| Crystal | Space group | Theory | Magnetic moment [μB/atom] |
|---|---|---|---|
| KLuS2 | R-3m | HSE06+D3 | 0.00 |
| KC2N3 | Cmcm | HSE06+D3 | 0.00 |
| Na2AgAlP2 | Ibam | vdW-DF3-opt2 | 0.00 |
| Li4Ni3Zn3 | R3m | r²SCAN | 0.00 |